First-principles data

transition-state theory on optB88-vdW//r²SCAN+rVV10 predicts that the reaction O-H* + PH3 → O-PH2* + H2 on amorphous HfO2 with 6.7 OH/nm² (1.19 nm² surface unit cell, gas-phase pressure of 10 Pa) (remark: r2SCAN+rVV10 missed its lab check on sticking probabilities; a lower path may exist; one patch of a glass that a learned potential made; with estimated vibrations) has an Arrhenius activation energy at 250 °C, relative to the adsorbed state of 2.40 eV, a log10 of the first-order rate constant for reaction of the adsorbed species, in s⁻¹, at 250 °C of -11.6, a log10 k_r (reverse reaction, k_r in s⁻¹) at 250 °C of -4.8 and a log10 of the reaction probability per impingement at T = 250 °C of -21.8.

transition-state theory on HSE06-D3(BJ)//r²SCAN+rVV10 gives the reaction OH* + Hthd → thd* + H2O (Hthd = 2,2,6,6-tetramethyl-3,5-heptanedione (enol)) on amorphous SiO2 with 4.1 OH/nm² (1.45 nm² surface unit cell, gas-phase pressure of 10 Pa) (remark: r2SCAN+rVV10 missed its lab check on sticking probabilities; one patch of a glass that a learned potential made; the slab has a lower form) an Arrhenius activation energy at 250 °C, relative to the adsorbed state of 1.29 eV, a log10 of the first-order rate constant for reaction of the adsorbed species, in s⁻¹, at 250 °C of -0.5, a log10 k_r (reverse reaction, k_r in s⁻¹) at 250 °C of 6.0 and a log10 of the reaction probability per impingement at T = 250 °C of -7.2.

transition-state theory on rev-vdW-DF2//r²SCAN+rVV10 gives the reaction Hf(NMe2)4 → C8H23HfN4* + H* (by C-H scission; Hf(NMe2)4 = tetrakis(dimethylamido)hafnium) at a full inhibitor layer of 1,3-dimethylimidazol-2-ylidene (bound by IMe → C5H7N2* + ½ H2; 3.4 per nm²), less one molecule per cell, on bare Cu(111) (1.48 nm² cell, gas at 10 Pa) (remark: not checked against measurements; from a constrained structure, not a true saddle; its electronic state is in doubt; the inhibitors move aside, over an unknown barrier; with estimated vibrations) an Arrhenius activation energy at 250 °C, relative to the adsorbed state of 1.64 eV, a log10 of the first-order rate constant for reaction of the adsorbed species, in s⁻¹, at 250 °C of -5.9 and a log10 of the reaction probability per impingement at T = 250 °C of -18.0.

transition-state theory on rev-vdW-DF2//r²SCAN+rVV10 gives the reaction HfCp(NMe2)3 → C11H22HfN3* + H* (by C-H scission; HfCp(NMe2)3 = (cyclopentadienyl)tris(dimethylamido)hafnium) at a full inhibitor layer of ethanethiol (bound by EtSH → C2H5S* + ½ H2; 6.1 per nm²) on clean (110) surface of tungsten (1.48 nm² surface unit cell, gas-phase pressure of 10 Pa) (remark: not checked against measurements; an unconfirmed saddle; with estimated vibrations) an Arrhenius activation energy at 250 °C, relative to the adsorbed state of 2.68 eV, a log10 of the first-order rate constant for reaction of the adsorbed species, in s⁻¹, at 250 °C of -17.6 and a log10 of the reaction probability per impingement at T = 250 °C of -34.7.

transition-state theory on optB88-vdW//r²SCAN+rVV10 predicts that the reaction RuCpEt(CO)2 → Ru(C5H5)Et(CO)* + CO* (RuCpEt(CO)2 = dicarbonyl(cyclopentadienyl)(ethyl)ruthenium) at a full inhibitor layer of (dimethylamino)trimethylsilane (bound by SiMe3(NMe2) → SiC5H14N* + ½ H2; 1.9 per nm²) on clean (0001) surface of ruthenium (1.57 nm² surface unit cell, gas-phase pressure of 10 Pa) (remark: not checked against measurements; from a constrained structure, not a true saddle; the inhibitors move aside, over an unknown barrier; the top may be a constrained point on the way into the layer; with estimated vibrations) has an Arrhenius activation energy at 250 °C, relative to the adsorbed state of 0.41 eV, a log10 of the first-order rate constant for reaction of the adsorbed species, in s⁻¹, at 250 °C of 8.2, a log10 k_r (reverse reaction, k_r in s⁻¹) at 250 °C of -6.7 and a log10 of the reaction probability per impingement at T = 250 °C of -4.5.

transition-state theory on optB88-vdW//r²SCAN+rVV10 predicts that the reaction N-H* + Hf(NMe2)4 → N-Hf(NMe2)3* + HNMe2 (Hf(NMe2)4 = tetrakis(dimethylamido)hafnium) at a full inhibitor layer of methanesulfonic acid (bound by MeSO3H + NH2* → CH3SO3* + NH3; 3.4 per nm²), less one molecule per cell, on NH2/NH-terminated amorphous Si3N4 (4.3 NH2/nm², 4.3 NH/nm²) (1.16 nm² surface unit cell, gas-phase pressure of 10 Pa) (remark: not checked against measurements; its edge-sharing tetrahedra may be unusually reactive; one patch of a glass that a learned potential made; the slab has a lower form; with estimated vibrations) has an Arrhenius activation energy at 250 °C, relative to the adsorbed state of 1.39 eV, a log10 of the first-order rate constant for reaction of the adsorbed species, in s⁻¹, at 250 °C of -0.3, a log10 k_r (reverse reaction, k_r in s⁻¹) at 250 °C of 9.2 and a log10 of the reaction probability per impingement at T = 250 °C of -14.2.

transition-state theory on rev-vdW-DF2//r²SCAN+rVV10 predicts that the reaction Hf(NMe2)4 → C8H23HfN4* + H* (by C-H scission, on the surface's metal atoms; Hf(NMe2)4 = tetrakis(dimethylamido)hafnium) at a full inhibitor layer of acetic acid (bound by AcOH → C2H3O2* + ½ H2; 5.6 per nm²) on clean (100)-oriented TiN surface (1.78 nm² surface unit cell, gas-phase pressure of 10 Pa) (remark: not checked against measurements; from a constrained structure, not a true saddle; its electronic state is in doubt; with estimated vibrations) has an Arrhenius activation energy at 250 °C, relative to the adsorbed state of 3.07 eV and a log10 of the first-order rate constant for reaction of the adsorbed species, in s⁻¹, at 250 °C of -21.8.

transition-state theory on r²SCAN+rVV10 predicts that the reaction [C6H5N]H* + Mo(NMe2)4 → [C6H5N]Mo(NMe2)3* + HNMe2 (Mo(NMe2)4 = tetrakis(dimethylamido)molybdenum) at a full inhibitor layer of aniline (bound by aniline + OH* → C6H6N* + H2O; 4.5 per nm²), less one molecule per cell, on amorphous Al2O3 with 7.2 OH/nm² (1.11 nm² surface unit cell, gas-phase pressure of 10 Pa) (remark: not checked against measurements; an unconfirmed saddle; its electronic state is in doubt; one patch of a glass that a learned potential made; the slab has a lower form; with estimated vibrations) has an Arrhenius activation energy at 250 °C, relative to the adsorbed state of 2.32 eV, a log10 of the frequency factor for reaction of the adsorbed molecule in s⁻¹ at 250 °C of 9.4, a log10 of the first-order rate constant for reaction of the adsorbed species, in s⁻¹, at 250 °C of -12.9, a log10 k_r (reverse reaction, k_r in s⁻¹) at 250 °C of 9.0 and a log10 of the reaction probability per impingement at T = 250 °C of -26.0.

transition-state theory on r²SCAN+rVV10 predicts that the reaction SiMe3(NMe2) → C5H14NSi* + H* (by C-H scission; SiMe3(NMe2) = (dimethylamino)trimethylsilane) on clean NiSi(010) (Pnma setting, b the shortest axis) (1.13 nm² surface unit cell, gas-phase pressure of 10 Pa) (remark: this method missed its lab check on sticking probabilities; the slab has a lower form; with estimated vibrations) has an Arrhenius activation energy at 250 °C, relative to the adsorbed state of 0.91 eV, a log10 of the frequency factor for reaction of the adsorbed molecule in s⁻¹ at 250 °C of 12.3, a log10 of the first-order rate constant for reaction of the adsorbed species, in s⁻¹, at 250 °C of 3.6, a log10 k_r (reverse reaction, k_r in s⁻¹) at 250 °C of 7.3 and a log10 of the reaction probability per impingement at T = 250 °C of -1.6.

transition-state theory on rev-vdW-DF2//r²SCAN+rVV10 gives the reaction Hf(NMe2)4 → C8H23HfN4* + H* (by C-H scission; Hf(NMe2)4 = tetrakis(dimethylamido)hafnium) at a full inhibitor layer of aniline (bound by aniline → C6H6N* + ½ H2; 2.6 per nm²), less one molecule per cell, on clean (110) surface of molybdenum (1.54 nm² surface unit cell, gas-phase pressure of 10 Pa) (remark: not checked against measurements; with estimated vibrations) an Arrhenius activation energy at 250 °C, relative to the adsorbed state of 0.26 eV, a log10 of the first-order rate constant for reaction of the adsorbed species, in s⁻¹, at 250 °C of 6.6, a log10 k_r (reverse reaction, k_r in s⁻¹) at 250 °C of 2.0 and a log10 of the reaction probability per impingement at T = 250 °C of -5.2.